Calculated properties

Crystal, System, Theory, Remark, "log10 of the net rate per site in s⁻¹ at 150 °C, ignoring competing reactions", "log10 of the net rate per site in s⁻¹ at 250 °C, ignoring competing reactions", "log10 of the net rate per site in s⁻¹ at 350 °C, ignoring competing reactions", "log10 of the net rate per site in s⁻¹ at 450 °C, ignoring competing reactions"
amorphous SiO2 with 4.1 OH/nm², "reaction OH* + EtOH → OEt* + H2O (EtOH = ethanol), 1.45 nm² supercell, gas pressure 10 Pa", transition-state theory on HSE06-D3(BJ)//r²SCAN+rVV10, r2SCAN+rVV10 missed its lab check on sticking probabilities; a higher saddle may lie on the way; one patch of a glass that a learned potential made; the saddle covers only part of the step; the slab has a lower form, -6.2, -5.3, -4.6, -4.1